Computed values

DFT (r2SCAN) run on CaNiRuGe₂ (I-4m2, #119), neutral Ru vacancy defect finished: ΔM_tot per vacancy = 0.00 Bohr magnetons
RPBE run on BaRu₂O₆ (P-31m, #162), (0001) surface plane, slab: large finished: RPBE ΔE_ads(*H) = -0.83 eV, adsorption energy of CH₃ calculated with the RPBE functional = 0.58 eV, DFT-RPBE adsorption energy of atomic hydrogen minus that of CH₃ = -1.41 eV
DFT (r2SCAN) run on CoIn₈(PF₆)₇F₆ (P-1, #2), (1-10) surface plane finished: specific surface energy = 0.06 J/m^2
r2SCAN+rVV10 run on Dy2AsSe (Pmmn), (010) surface finished: work function Φ = 2.90 eV